* monoclinic Ni₂Al₉ [P2₁/c, #14], point defect V(Ni)⁰, 44-atom supercell: r²SCAN+rVV10 density of states within about 0.4 eV of the Fermi energy 0.317 states/eV per atom
* Rh [Fm-3m], V substituting for Rh, 3.7% V: r²SCAN density of states within about 0.4 eV of the Fermi energy 1.200 states/eV per atom
* fluorite-type PtIn₂: TM (remark: doubtful: the k-mesh, or the interpolation on it, may be too coarse) density of states within about 0.4 eV of the Fermi energy 0.416 states/eV per atom
* Mg3HfZr12 [P4/mmm], neutral Hf interstitial, 32-atom cell: HSE density of states within about 0.4 eV of the Fermi energy 0.892 states/eV per atom
* tetragonal SrRuSi₃ [I4mm, #107]: r²SCAN+SOC density of states within about 0.4 eV of the Fermi energy 0.468 states/eV per atom
* cubic Ba₂RuIrGa₆ [Fm-3m, #225], point defect Al(Ga), on 1 of 24 sublattice sites: HSE density of states within about 0.4 eV of the Fermi energy 0.311 states/eV per atom
* UCuSb2 [P4/nmm], Pd substituting for Cu, 1 in 8: rVV10 density of states within about 0.4 eV of the Fermi energy 1.244 states/eV per atom, electron spin polarization in an energy window around E_F 74.61 %, net μ_spin per cell 18.42 Bohr magnetons, maximum local spin moment 2.135 Bohr magnetons
* trigonal Ca₃AuAl₃Ge₂ [P31m, #157], point defect V(Al)⁰, 27-atom supercell: r²SCAN density of states within about 0.4 eV of the Fermi energy 0.252 states/eV per atom
* tetragonal BaIrNiAs₂ [I-4m2, #119], point defect V(Ba)⁰, 25-atom supercell: GGA-PBEsol density of states within about 0.4 eV of the Fermi energy 0.760 states/eV per atom
* tetragonal Mg₃Pd₄Al [I4/mmm, #139], point defect V(Al)⁰, 32-atom supercell: GGA-PBEsol density of states within about 0.4 eV of the Fermi energy 0.365 states/eV per atom
* Sc5Ge3 [P63/mcm], V substituting for Ge, 1 in 12: LDA density of states within about 0.4 eV of the Fermi energy 0.854 states/eV per atom, electron spin polarization in an energy window around E_F -5.94 %, net μ_spin per cell 2.614 Bohr magnetons, maximum local spin moment 1.702 Bohr magnetons
* MoReSn2S8 [P1]: HSE density of states within about 0.4 eV of the Fermi energy 0.193 states/eV per atom
* tetragonal Rh₄Ni [I4/mmm, #139], point defect V(Rh)⁰ (next to 4 Ni and 8 Rh), 25-atom supercell: HSE density of states within about 0.4 eV of the Fermi energy 0.903 states/eV per atom
* trigonal Si₅C [P-3m1, #164]: revTPSS density of states within about 0.4 eV of the Fermi energy 0.121 states/eV per atom
* tetragonal Ag₉Al₂Sn [P4/mmm, #123], point defect Fe(Al), on 1 of 4 sublattice sites: r²SCAN density of states within about 0.4 eV of the Fermi energy 0.350 states/eV per atom, electron spin polarization in an energy window around E_F -19.38 %, net μ_spin per cell 3.386 Bohr magnetons, maximum local spin moment 3.301 Bohr magnetons
* cubic Pd₃In [Pm-3m, #221], point defect Pt(In), 12.5% Pt doping: r²SCAN density of states within about 0.4 eV of the Fermi energy 0.780 states/eV per atom
* tetragonal SrPd₂Ge₂ [I4/mmm, #139], point defect Ta(Sr), on 1 of 5 sublattice sites: AM05 density of states within about 0.4 eV of the Fermi energy 0.533 states/eV per atom
* triclinic Pd₈InAl₂ [P-1, #2]: HISS density of states within about 0.4 eV of the Fermi energy 0.257 states/eV per atom
* monoclinic Cu₃Au₂Sn [C2, #5]: HISS density of states within about 0.4 eV of the Fermi energy 0.211 states/eV per atom
* orthorhombic TaW₅As₆ [Amm2, #38]: HSE density of states within about 0.4 eV of the Fermi energy 0.399 states/eV per atom
* Heusler FeCo₂Ge [Fm-3m, #225], point defect Ag(Fe), on 1 of 8 sublattice sites: GGA-PBEsol density of states within about 0.4 eV of the Fermi energy 0.905 states/eV per atom, electron spin polarization in an energy window around E_F -55.75 %, net μ_spin per cell 39.54 Bohr magnetons, maximum local spin moment 2.893 Bohr magnetons
* cubic LaScAl₂ [Fm-3m, #225]: GGA-PBEsol density of states within about 0.4 eV of the Fermi energy 0.502 states/eV per atom
* Y2Pd5Ag [I4/mmm], neutral Y-on-Ag antisite, 32-atom cell: MS-PBEl density of states within about 0.4 eV of the Fermi energy 0.265 states/eV per atom
* Eu2MgSi2O7 [P-421m], Y substituting for Eu, 1 in 8: r²SCAN density of states within about 0.4 eV of the Fermi energy 0.081 states/eV per atom, electron spin polarization in an energy window around E_F 34.08 %, net μ_spin per cell 49.46 Bohr magnetons, maximum local spin moment 6.864 Bohr magnetons